Calculated properties

formula  symmetry  case  functional  remark  net moment [μB/atom]
NiFe2Se4  C2/m  (110) surface, 9.9 Å film  BEEF-vdW  doubtful  0.64
(11-20)-oriented rhombohedral Ir3Co surface  R-3m  8.0 Å thick layer  PBEsol  -  0.43
cubic Ca2RuAlO6  Fm-3m  -  LDA  not the ground state  0.05
(100)-oriented tetragonal Ni8Sb surface  I4/mmm  11.3 Å thick layer  PBEsol  -  0.30
Mo2VO6  P42/mnm  (001) surface, 4.2 Å film  AM05  -  0.33
(100)-oriented tetragonal MnAg3Se4 surface  I-42m  14.6 Å thick layer  r2SCAN+rVV10  -  0.27
tetragonal Rb2NiCl5  I4mm  -  r2SCAN  -  0.12
FePt2  I4/mmm  -  rVV10  -  1.17
(11-20)-oriented rhombohedral MnFeNi2 surface  R3m  7.3 Å thick layer  optPBE-vdW  doubtful  0.62
cubic Ni8N  Fm-3m  -  r2SCAN+rVV10  -  0.41
MgCdCuZn3O6  P3  -  r2SCAN+D3(BJ)  -  0.08
Fe6Co3Ni3Pt2  Amm2  -  r2SCAN  -  1.88